Task: estimate the r2SCAN on HSE06 geometries result for the Te–Pt complex (Te_Si–Pt_Si) in silicon (Si) (charge +1, spin 1/2, about Cs symmetry, nucleus: Si with 4 Si at 2.34 to 2.36 Å, 5.92 Å from the atom with the most spin) (remark: rough, as it's sensitive to the k-mesh; the isotropic part lacks core polarization).
Answer: isotropic ²⁹Si hyperfine coupling a -11.5 MHz and axial ²⁹Si hyperfine coupling b (A∥ = a + 2b) -2.38 MHz